Calculated properties

We ran DFT-PBEsol on an O atom occupying a N lattice site (O_N) (site 2 of 2) in magnesium carbodiimide in Pnma (1 in 16) and found that its net spin magnetic moment per cell is 1 μ_B and its largest atomic spin magnetic moment is 0.194 μ_B.
We ran PBEsol+SOC on a vanadium atom occupying a Ga lattice site in 3R-copper(I) gallium oxide (14.3% V) and found that its net spin magnetic moment per cell is 1.999 μ_B, its largest atomic spin magnetic moment is 1.820 μ_B and its highest atom-resolved orbital moment m_L in absolute value is 0.028 μ_B.
We ran DFT (r2SCAN) on a W atom occupying a Si lattice site (W_Si) in wurtz-stannite MgCu2SiSe4 (12.5% W) and found that its net spin magnetic moment per cell is 2 μ_B and its largest atomic spin magnetic moment is 1.242 μ_B.
When a Pb atom occupying a Bi lattice site (Pb_Bi) in MnBiSe2I in C2/m (1 in 6) is calculated with r2SCAN+rVV10 (remark: not the ground state), the net spin magnetic moment per cell is 29 μ_B and the largest atomic spin magnetic moment is 4.543 μ_B.
We ran BEEF-vdW on the neutral Fe self-interstitial (Fe_i) in iron(IV) chloride in Cmmm (30-atom cell) (remark: doubtful: the moment doesn't fit the electron count, so bands are partly filled on this k-mesh) and found that its net spin magnetic moment per cell is 4.743 μ_B and its largest atomic spin magnetic moment is 3.772 μ_B.
When Mn substituting for Pd (12-fold site) in Pd5AgSe in P4/mmm (1 in 20) is calculated with HISS, the net spin magnetic moment per cell is 5.199 μ_B and the largest atomic spin magnetic moment is 4.656 μ_B.
When a Sb atom occupying a Ca lattice site (Sb_Ca) in a sheet of CaFAt (1 in 8) is calculated with DFT-PBEsol, the net spin magnetic moment per cell is 1 μ_B and the largest atomic spin magnetic moment is 0.522 μ_B.
When a neutral Ba interstitial in Ba2LaRuO6 in P-1 (30-atom cell) is calculated with TASK (remark: not the ground state), the net spin magnetic moment per cell is 6.998 μ_B and the largest atomic spin magnetic moment is 1.853 μ_B.
When Sb substituting for Se (next to 1 In) in YInSe3 in P3m1 (1 in 27) is calculated with PBEsol0, the net spin magnetic moment per cell is 1 μ_B and the largest atomic spin magnetic moment is 0.450 μ_B.
When a Ge atom occupying a Ta lattice site (Ge_Ta) in rhombohedral double perovskite Ba2BiTaO6 (1 in 4) is calculated with DFT (LDA) (remark: doubtful), the net spin magnetic moment per cell is 0.964 μ_B.
We ran WC on V substituting for Hf in Mg2HfSnO6 in R3 (1 in 4) and found that its net spin magnetic moment per cell is 1 μ_B and its largest atomic spin magnetic moment is 0.921 μ_B.
When an Ir atom occupying a Zr lattice site (Ir_Zr) in t-zirconium(IV) oxide (1 in 16) is calculated with AK13, the net spin magnetic moment per cell is 1 μ_B and the largest atomic spin magnetic moment is 0.762 μ_B.